Calculated properties

Zn3In2S6 (P3m1) / r2SCAN and r2SCAN+rVV10 / maximum polar LO phonon wavenumber: 404 cm⁻¹
SrLaAsS (R3m) / r2SCAN and r2SCAN+rVV10 / maximum polar LO phonon wavenumber: 256 cm⁻¹
RbBiS2 (R-3m) / r2SCAN and r2SCAN+rVV10 / maximum polar LO phonon wavenumber: 269 cm⁻¹
GaRuF6 (R-3) / r2SCAN and HSE06 / maximum polar LO phonon wavenumber: 655 cm⁻¹
RbAgO (I4/mmm) / r2SCAN / maximum polar LO phonon wavenumber: 542 cm⁻¹
CsCd(NO2)3 (R3) / r2SCAN / maximum polar LO phonon wavenumber: 1400 cm⁻¹
Sr2B2O5 (strontium pyroborate) (P21/c) / r2SCAN / maximum polar LO phonon wavenumber: 1491 cm⁻¹
HgGeS (P3m1) / r2SCAN and r2SCAN+rVV10 / maximum polar LO phonon wavenumber: 386 cm⁻¹
Ba3CaGe2O6 (P-3m1) / r2SCAN (remark: has imaginary modes) / maximum polar LO phonon wavenumber: 708 cm⁻¹
Sr2MnN3 (P-1) / r2SCAN and HSE06 / maximum polar LO phonon wavenumber: 852 cm⁻¹
KCa4(BO3)3 (Ama2) / r2SCAN / maximum polar LO phonon wavenumber: 1376 cm⁻¹
MnSO3 (manganese sulfite) (P21/c) / r2SCAN+U and HSE06 / maximum polar LO phonon wavenumber: 992 cm⁻¹